FeInTeO6 (space group P42nm) / r2SCAN+U / average on-site force constant of Fe: 223 N/m / average on-site force constant of In: 287 N/m / average on-site force constant of Te: 687 N/m / average on-site force constant of O: 232 N/m